With r2SCAN, we obtain for Sr6Sn2Ge [P-62m] a magnetic moment per atom of 0.00 μ_B/atom.

With r2SCAN+U, we obtain for CrV5O6 [P-1] an E_form of -2.07 eV per atom.

Calculations on Pd2PtCu [Imma] with r2SCAN yield a mass density of 13.73 g/cm3, a formation energy with respect to competing phases of 22 meV atom⁻¹, a cohesive energy of the solid of 4.52 eV per atom and a density of states at the Fermi level of 0.82 per eV per atom.

With r2SCAN+rVV10, we obtain for Gd2SnS5 [Pbam] a largest atom-resolved magnetic moment of 6.98 Bohr magnetons, a Js of 0.00 T and an energy change from FM to the most stable non-FM ordering of -5 meV per magnetic atom.

Calculations on BiHfO3Br [C2/m] with r2SCANh yield a theoretical bandgap of 3.98 eV.

With r2SCAN+U, we obtain for CaNiF5 [C2/m] a mass density of 3.50 g/cm3 and a formation energy with respect to competing phases of 26 meV atom⁻¹.

With r2SCAN+rVV10, we obtain for Na2PdSe2 [Cmc21] an average volume per atom of 22.0 Å^3/atom.

Calculations on LiCoMnF6 [P42nm] with r2SCAN+U yield a largest atom-resolved magnetic moment of 3.34 Bohr magnetons, a Js of 0.00 T and an energy change from FM to the most stable non-FM ordering of -17.6 meV per magnetic atom.

With r2SCAN+rVV10, we obtain for BaBiO2I [C2/m] a formation energy with respect to competing phases of 23 meV atom⁻¹.

With r2SCANh, we obtain for CdAl4S7 [C2] a magnetic moment per atom of 0.00 μ_B/atom.

Calculations on La3Mn2I [P-62m] with PBE yield a largest atom-resolved magnetic moment of 3.39 Bohr magnetons, a Js of 0.32 T, an absolute spin polarisation at the Fermi level of 31 % and an energy change from FM to the most stable non-FM ordering of 32 meV per magnetic atom.

Calculations on AgNbSe2 [P-6m2] with r2SCAN+rVV10 yield a magnetic moment per atom of 0.00 μ_B/atom.

With r2SCAN, we obtain for Cs3Fe2S4 [P2/m] a theoretical bandgap of 1.37 eV.

Calculations on TaVC2 [R-3m] with r2SCAN+rVV10 yield a largest atom-resolved magnetic moment of 0.32 Bohr magnetons, a Js of 0.00 T, an absolute spin polarisation at the Fermi level of 0.0 % and an energy change from FM to the most stable non-FM ordering of -1 meV per magnetic atom.

With r2SCAN, we obtain for ordered Cd0.25Zn0.75S [Pmn21] a mass density of 4.34 g/cm3, a formation energy with respect to competing phases of 8 meV atom⁻¹ and a cohesive energy of the solid of 3.09 eV per atom.

Calculations on Ca2Ni5O12 [P-1] with PBEsol yield an E_form of -1.30 eV per atom.

Calculations on Y2BiAs [Fd-3m] with r2SCAN yield a magnetic moment per atom of 0.00 μ_B/atom.

With r2SCAN, we obtain for Hf2Mn3Fe [P63/mmc] a theoretical bandgap of 0.00 eV.

With HSE06, we obtain for Ba3Cd2O4Br2 [I4/mmm] an E_form of -1.99 eV per atom.

Calculations on K2BaPtSe5 [P21/m] (no spin) with r2SCAN+rVV10 yield a mass density of 5.25 g/cm3 and a cohesive energy of the solid of 3.76 eV per atom.

Calculations on Li4Zn2GeSi [P-6m2] with r2SCAN yield a bulk modulus K of 48 GPa.

Calculations on CsInSn2Te6 [P1] with PBEsol yield a mass density of 5.44 g/cm3.

With r2SCAN+D4, we obtain for (N3S4)(Br3) [Cmcm] an average volume per atom of 25.5 Å^3/atom.

With r2SCAN+U, we obtain for AlCrF5 [C2/c] (remark: the magnetic order is undecided) a magnetic moment per atom of 0.57 μ_B/atom.

With HSE06, we obtain for RbScTe2 [P-3m1] a theoretical bandgap of 1.63 eV.

With r2SCANh, we obtain for Tl2O [R-3m] an E_form of -0.64 eV per atom. Measurements on it find a formation enthalpy of -44 kcal/mol (298 K).

With r2SCAN+rVV10, we obtain for ZrCu2P2 [P-3m1] an E_form of -0.78 eV per atom.

Calculations on Mn2H3 [P-3m1] with r2SCAN yield a largest atom-resolved magnetic moment of 2.68 Bohr magnetons, a Js of 0.00 T, an absolute spin polarisation at the Fermi level of 0.0 % and an energy change from FM to the most stable non-FM ordering of -67 meV per magnetic atom.

Calculations on LaLuF6 [P1] with r2SCAN yield a magnetic moment per atom of 0.00 μ_B/atom.

Calculations on Y2NiPt [Amm2] with r2SCAN yield a magnetic moment per atom of 0.00 μ_B/atom.

Calculations on BeAl3B5 [P-62m] with PBE yield a bulk modulus K of 164 GPa.

With PBEsol, we obtain for BaMnFeAs2 [I-4m2] a magnetic moment per atom of 0.23 μ_B/atom.